We ran DD-r2SCANH on AlIn3N6Sc2 [#156] (biaxially strained by +1.2% in the (0001) plane) and found that its calculated bandgap energy is 2.24 eV.

When Fe2NbTa4Ti [#123] is calculated with PBEsol, the ΔEf is -0.08 eV atom⁻¹.

We ran HSE06 on CsF6LiZr [#149] (biaxially strained by -1.5% in the (0001) plane) (remark: doubtful) and found that its electron band mass is 0.64 m0.

When CsKInBi [R3m] is calculated with LDA, the ΔEf is -0.24 eV atom⁻¹.

We ran OFR2 on MnPd6V [#123] (at a pressure of 10 GPa) and found that its magnetic moment is 0.57 μB per atom.

We ran HSE06+D3 on CS2 [Cmce] (at 2 GPa) and found that its volume per atom is 22.9 Å3/atom.

We ran SevenNet-0 (machine-learned potential) on Cu2NiMoO6 [R3] and found that its lowest zone-center optical phonon frequency (negative if imaginary) is 67.23 cm⁻¹.

When CdNiPt4 [#123] is calculated with LDA, the mean density of states in a window of roughly ±0.2 eV centred on EF is 1.014 states/eV per atom and the maximum site-projected spin moment is 0.668 μB.

We ran PBEsol on Ba2LaNbO6 [#12] (+3% strain along [010], no Poisson relaxation) (remark: doubtful: two programs disagree under PBEsol) and found that its energy relative to the unstrained structure is 7.821 meV/atom.

We ran BEEF-vdW on Co2Fe5Ni [#139] (biaxially strained by +1% in the (001) plane) and found that its mean density of states in a window of roughly ±0.2 eV centred on EF is 0.846 states/eV per atom, its spin polarisation of the electronic states near the Fermi level is -64.79 % and its maximum site-projected spin moment is 2.727 μB.

When AlGa [#63] is calculated with LDA (remark: without LO-TO splitting), the highest Γ-point phonon frequency is 270 cm⁻¹.

We ran rVV10 on Se2Te4Ti2Zr [#156] and found that its volume per atom is 28.1 Å3/atom.